Computed values

CaGeF6 (space group Fm-3m) was studied in DFT-PBEsol, where its εs equals 5.